Calculated properties

r²SCAN+rVV10 predicts that an isolated HfO₂(101) slab of 6 cation layers cleaved from the bulk polar orthorhombic Pmn21 phase (indexed on a 3.4 × 5.1 × 3.8 Å cell, with 1 × (OH⁻ added on the positive face and H⁺ added on the negative face) per 26 Å² cell, faces named by its polarization as cut) (remark: not checked against measurements; the film left that phase as it relaxed, and what it became depends on the search) has an average bond length in cation layer 1 from the positive polar surface of 2.077 Å, an average bond length in cation layer 2 from the positive polar surface of 2.131 Å, an average bond length in cation layer 3 from the positive polar surface of 2.129 Å, an average bond length in cation layer 4 from the positive polar surface of 2.126 Å, an average bond length in cation layer 5 from the positive polar surface of 2.133 Å and an average bond length in cation layer 6 from the positive polar surface of 2.093 Å.

r²SCAN+rVV10 predicts that a free-standing (112) film of 4 cation layers cut from tetragonal (P42/nmc) Hf0.5Zr0.5O2 (indexed on a 3.6 × 3.6 × 5.2 Å cell, Hf and Zr in alternate planes, bare) (remark: not checked against measurements; the film left that phase as it relaxed, and what it became depends on the search) has a mean nearest-neighbor cation–anion distance in cation layer 1 from the surface (two-face average) of 2.101 Å and a mean nearest-neighbor cation–anion distance in cation layer 2 from the surface (two-face average) of 2.122 Å.

r²SCAN+rVV10 predicts that a freestanding (110)-oriented tetragonal ZrO₂ (P42/nmc) thin film with a thickness of 8 cation layers (indexed on a 3.6 × 3.6 × 5.2 Å cell, with 2 H2O taken up on each face per 26 Å² cell) (remark: not checked against measurements) has a mean nearest-neighbor cation–anion distance in cation layer 1 from the surface (two-face average) of 2.200 Å, a mean nearest-neighbor cation–anion distance in cation layer 2 from the surface (two-face average) of 2.136 Å, a mean nearest-neighbor cation–anion distance in cation layer 3 from the surface (two-face average) of 2.162 Å and a mean nearest-neighbor cation–anion distance in cation layer 4 from the surface (two-face average) of 2.156 Å.